Computed values

Formula & Space group & Case & Method & Remark & Heat of formation [eV atom⁻¹] & experimental value \\
\hline
ordered PbHf₀.₅Ti₀.₅O₃ & Fm3̄m, cubic & - & PBE & doubtful: it includes the strain energy of another functional's geometry & -2.35 & - \\
TaNb3As2Sb2 & Cm & - & PET-OMAD-S (machine-learned potential) & - & -0.44 & - \\
Sb₂Te₃ & R3̄m, rhombohedral & - & PBE+D3(BJ) & - & -0.13 & formation enthalpy = -56.5 kJ/mol, or -0.117 eV/atom (rhombohedral, 298 K) \\
D019 Fe3Sn & P63/mmc & spins ferromagnetic & AM05 & doubtful: it includes the strain energy of another functional's geometry & 0.08 & - \\
MgAgZnPb & F-43m & - & LAK & doubtful: it includes the strain energy of another functional's geometry & 0.26 & - \\
HgSiSb2 & R3m & - & PET-OMAD-S (machine-learned potential) & - & 0.23 & - \\
ordered Hf₀.₅Zr₀.₅C & R3̄m, rhombohedral & - & SCAN & doubtful: it includes the strain energy of another functional's geometry & -1.07 & - \\
TaWCrN₃ & P3m1, trigonal & - & LDA & doubtful: it includes the strain energy of another functional's geometry & -0.88 & - \\
BVC₂ & P3m1, trigonal & - & r2SCAN & - & 0.35 & - \\
Rb₂CoC₂O₆ & Fdd2, orthorhombic & - & PBE+U & - & -1.91 & - \\
Cd₂AuAg & Fm3̄m, cubic & - & PET-OMAD-S (machine-learned potential) & - & -0.14 & - \\
ordered HfGe₀.₅Si₀.₅O₄ & I4̄m2, tetragonal & - & r2SCAN & doubtful: it includes the strain energy of another functional's geometry & -3.19 & - \\
Rb3ZnCl5 & I4/mcm & - & PBEsol & - & -1.76 & - \\
Zn2SSe & P3m1 & - & r2SCAN & - & -0.92 & - \\
ordered Sn₀.₂Si₀.₈C & R3m, rhombohedral & - & LDA & - & 0.05 & - \\
Sn5Ge7Si4 & P3m1 & - & LDA & - & 0.11 & - \\
PbAl2SnO6 & R32 & - & LAK & doubtful: it includes the strain energy of another functional's geometry & -2.27 & - \\
ordered Si₀.₅Ge₀.₁₂₅Sn₀.₃₇₅ & Cm, monoclinic & - & r2SCAN & - & 0.11 & - \\
RuCuAl₂ & P4/mmm, tetragonal & - & LDA & - & -0.50 & - \\
In₂AlBN₄ & Pm, monoclinic & - & LDA & doubtful: it includes the strain energy of another functional's geometry & -0.65 & - \\
Ba2Mn2Sb3Bi & Immm & - & PBE & - & -0.53 & - \\
Ge₃SSeTe & Cm, monoclinic & - & PET-OMAD-S (machine-learned potential) & - & -0.18 & - \\
TaNbO₅ & Pmc2₁, orthorhombic & - & PBE & doubtful: it includes the strain energy of another functional's geometry & -2.70 & - \\
SiIn & P63mc & - & PBE+D3(BJ) & doubtful: it includes the strain energy of another functional's geometry & 0.52 & - \\
BaPbGe₂O₆ & P4/mmm, tetragonal & - & PBEsol & - & -1.86 & - \\
Au₄CoIn₂Sn & Pmm2, orthorhombic & - & PET-OMat-S (machine-learned potential) & - & 0.02 & - \\
CsPbCl3 & Amm2 & - & r2SCAN & doubtful: it includes the strain energy of another functional's geometry & -1.78 & - \\
ordered Sn₀.₅Si₀.₅O₂ & C222₁, orthorhombic & - & SevenNet-l3i5+D3(BJ) (machine-learned potential) & - & -2.06 & - \\
ordered SrHf₀.₅Ti₀.₅O₃ & P4/mmm, tetragonal & - & PBE & - & -3.25 & - \\
L10 FePd & - & - & MACE-MPA-0 (machine-learned potential) & - & -0.05 & - \\
L12 PtNi₃ & - & - & PBEsol & - & -0.06 & - \\
Nb₃Se₄ & - & 2D sheet & rSCAN & doubtful: it includes the strain energy of another functional's geometry & -0.63 & - \\